## gaseous Ta2I10 in the saturated vapor over solid Ta2I10, molecular crystal, space group P-1, 1 formula unit per primitive cell, hypothetical packing copied from the Nb analogue
PBE0-D4//rev-vdW-DF2 results
remark: the same calculation in rev-vdW-DF2 missed its lab check on differences between like compounds; melting and decomposition are ignored; the crystal's vibrations may need more k-points
molar fraction at a saturation vapour pressure of 1 Torr: 2.7e-06

## gaseous Ga2(mmp)2(Me)4 in the saturated vapor over solid Ga2(mmp)2(Me)4, molecular crystal, space group P21/c, 2 formula units per primitive cell, hypothetical packing copied from the In analogue
r2SCAN-D4//rev-vdW-DF2 results
remark: the same calculation in rev-vdW-DF2 missed its lab check on differences between like compounds; melting and decomposition are ignored; this method overstates metal-organics' vapor pressures, on average over tenfold
molar fraction at a saturation vapour pressure of 1 Torr: 1